compound, symmetry, case, method, remark, result
MgAg2GeO4, #82, "(100) surface plane, 7.5 Å thick", DFT (r2SCAN), -, ionization potential 6.31 eV
Tl2Fe3S4, Ibam, "Zn substituting for Tl, 25% Zn", DFT-PBEsol, -, lattice constant a 5.029 Å; lattice constant b 10.09 Å; lattice constant c 13.15 Å; mean distance from the doped site to its 18 nearest neighbours 3.466 Å; change in volume per atom 0.867 %
intermetallic NbAu2, #63, "Pt(Au), site fraction 1/24", DFT (r2SCAN), doubtful, substitution energy -1.10 eV
chromium tungsten osmium sulfide (Cr3W3Os2S8), #1, -, HISS, doubtful: the cell isn't fully relaxed, energy of mixing from W3OsS4 and Cr3OsS4 in the P-1 structure -44.00 meV/atom